Computed values

Compound & Symmetry & Theory & Result \\
\hline
Mn$_2$Si$_2$O$_5$(TeO$_3$) & Cm & r²SCAN+U & V/N 14.3 A^3/atom \\
FeNi$_2$Rh & P4/mmm & r²SCAN & density 9.65 g/cm^3; energy relative to competing phases -2 meV atom⁻¹; energy of cohesion 4.99 eV per atom; N(E$_F$) 0.42 per eV per atom \\